MS0 gives the (110) face of Pt<sub>4</sub>PdZn<sub>5</sub> intermetallic (P4/mmm) (film thickness 8.0 Å) (remark: doubtful) a D(E) averaged from about 0.2 eV below to about 0.2 eV above E<sub>F</sub> of 0.425 states/eV per atom.
SevenNet-0 (machine-learned potential) gives Te replacing Hg in wurtz-stannite Cu<sub>2</sub>HgSiS<sub>4</sub> (1 out of 4) an energy of substitution of 1.1 eV.